Computed values

With ωB97X-D3(BJ), we obtain for the gas-phase protolysis Hf(N(CH3)2)4 + (CH3)3CNH2 → Hf((CH3)3CNH)(N(CH3)2)3 + HN(CH3)2 a bond length r(Hf–N) (reactant 1, reacting bond) of 2.05 Å, a Mayer bond order of the reacting Hf-N bond in the first reactant of 1.04, a q_Hirshfeld(Hf) in the first reactant of 0.70 e, an internuclear distance of the reacting H–N bond in the second reactant of 1.02 Å and a Mayer bond order of the second reactant's reacting hydrogen–nitrogen bond of 0.99. Calculations on the gas-phase ligand exchange Hf(N(CH3)2)3Cp + AlH3 → HfH(N(CH3)2)2Cp + AlH2(N(CH3)2) with ωB97X-D3(BJ) yield a bond length r(Hf–N) (reactant 1, reacting bond) of 2.05 Å, a Mayer bond order of the reacting Hf-N bond in the first reactant of 1.04, a q_Hirshfeld(Hf) in the first reactant of 0.63 e, an internuclear distance of the reacting Al–H bond in the second reactant of 1.59 Å, a Mayer bond order of the second reactant's reacting aluminum–hydrogen bond of 0.95 and a q_Hirshfeld(Al) in reactant 2 of 0.49 e. Calculations on the product complex of the gas-phase protolysis Hf(N(CH3)2)3Cp + HCOOH → Hf(N(CH3)2)2(HCOO)Cp + HN(CH3)2 (singlet) with ωB97X-D3(BJ) yield a length of the Hf–N bond that is cleaved in the reaction of 2.54 Å, a Mayer bond order for the hafnium–nitrogen bond that undergoes cleavage in the reaction of 0.29, a length of the H–O bond that is cleaved in the reaction of 2.28 Å, a Mayer bond order for the hydrogen–oxygen bond that undergoes cleavage in the reaction of 0.00, a Hf–O distance (bond formed in the reaction) of 2.28 Å and a Mayer bond order of the Hf–O bond formed in the reaction of 0.91. Calculations on the gas-phase silylation transition structure for Hf(N(CH3)2)4 + Si2H6 → Hf(N(CH3)2)3(SiH3) + SiH3N(CH3)2 (on the S = 0 spin surface) with ωB97X-D3(BJ) yield a bond-breaking Hf···N distance of 2.31 Å, a Hf–N Mayer BO (bond being broken) of 0.41, a Si–Si distance of the bond being broken of 2.58 Å, a MBO of the breaking Si–Si bond of 0.61, a r(Hf–Si) for the bond being formed of 2.91 Å and a Hf–Si Mayer bond order (forming bond) of 0.41.